(101)-oriented α-cristobalite SiO₂ with a single-silanol surface concentration of 4.9 × 10¹⁴ cm⁻², C atom (in C9H17HfN2O3; bonded to H, 2 C and Hf) of the adsorbed product of the step O-Hf(C5H5)(NMe2)2* + O3 → O-Hf(NMe2)2(C5H5O3)* (earlier: HfCp(NMe2)3 binds at O-H and loses NMe2 as HNMe2), surface coverage 0.61 nm⁻²
functional: HSE06 ΔSCF on r²SCAN+rVV10 geometries
remark: its lab check passed, but had no case like this; the product may have lower forms
C 1s core-electron binding energy (CEBE) from the adsorbate-free substrate's vacuum level on a scale anchored to one measured line: 289.09 eV

clean monoclinic HfO₂(-111) surface, C atom (bonded to 3 H and Ga, and to Hf of the surface) of intact adsorbed GaMe3, surface coverage 0.76 nm⁻²
functional: PBEsol ΔSCF on r²SCAN+rVV10 geometries
remark: its lab check passed, but had no case like this
C 1s core-electron binding energy (CEBE) from the adsorbate-free substrate's vacuum level on a scale anchored to one measured line: 288.72 eV

bare Ru(0001) slab, C atom (in C14H16Ru; bonded to 2 H and 2 C; one of 2 alike) of reacted Ru(EtCp)2 (split into C14H16Ru (on Ru) and 2 × H (on Ru)), surface coverage 0.99 nm⁻²
functional: RPBE ΔSCF on r²SCAN+rVV10 geometries
remark: its lab check passed, but had no case like this; other products may be lower; the hole is probably overscreened in this small cell; a charge-transfer final state, so the main line may lie higher
C 1s core-level binding energy relative to E_F (calibrated against one experimental peak): 285.72 eV

amorphous Al2O3 with 7.2 OH per nm², C atom (bonded to 3 H and C) of intact adsorbed BuNH2, coverage 0.90 per nm²
functional: HSE06 ΔSCF on r²SCAN+rVV10 geometries
remark: one small patch, and a learned potential made the glass; the surface is metastable, as it has a lower form
C 1s core-electron binding energy (CEBE) from the adsorbate-free substrate's vacuum level on a scale anchored to one measured line: 290.19 eV

bare Mo(110) slab, C atom (in C4H10Ga; bonded to 3 H and C; C-C 1.53 Å) of reacted GaEt3 (split into C4H10Ga (on Mo) and C2H5 (on Mo)), surface coverage 0.89 nm⁻²
functional: PBEsol ΔSCF on r²SCAN+rVV10 geometries
remark: its lab check passed, but had no case like this; other products may be lower; a charge-transfer final state, so the main line may lie higher
C 1s core-level binding energy relative to E_F (calibrated against one experimental peak): 284.68 eV

bare Ir(111) slab, C atom (bonded to 3 H and N; one of 3 alike) of intact adsorbed NMe3, surface coverage 0.98 nm⁻²
functional: RPBE ΔSCF on r²SCAN+rVV10 geometries
remark: its lab check passed, but had no case like this
C 1s core-level binding energy relative to E_F (calibrated against one experimental peak): 285.27 eV

bare Rh(111), C atom (bonded to 2 F and C, and to Rh of the surface; one of 2 alike) of intact adsorbed hexafluorobutadiene, coverage 1.01 per nm²
functional: PBEsol ΔSCF on r²SCAN+rVV10 geometries
remark: its lab check passed, but had no case like this
C 1s core-level binding energy relative to E_F (calibrated against one experimental peak): 287.30 eV

pristine AlN (10-10) facet, C atom (in C4H12NSi; bonded to 3 H and Si; one of 2 alike) of reacted SiMe2(NMe2)2 (split into C4H12NSi (on Al and N) and C2H6N (on Al)), surface coverage 1.08 nm⁻²
functional: r²SCAN ΔSCF on r²SCAN+rVV10 geometries
remark: its lab check passed, but had no case like this; other products may be lower
C 1s core-electron binding energy (CEBE) from the adsorbate-free substrate's vacuum level on a scale anchored to one measured line: 289.02 eV

gaseous trimethyl(methylcyclopentadienyl)platinum (Pt(MeCp)Me3), C atom (bonded to H, 2 C and Pt; C-C 1.43 Å, C-Pt 2.33 Å; one of 2 alike), one molecule in free space
functional: r²SCAN ΔSCF on r²SCAN+rVV10 geometries
remark: its lab check passed, but lacked some of these elements
vacuum-referenced C 1s core-level binding energy calibrated against one experimental peak: 289.97 eV
ΔBE(C 1s) vs. gas-phase CH₄ (reference C bonded to 4 H): -0.87 eV
C 1s initial-state shift vs. C bound to 4 H in CH₄(g): 0.98 eV
screening term in ΔE_B(C 1s) relative to C bound to 4 H in CH₄(g): -1.85 eV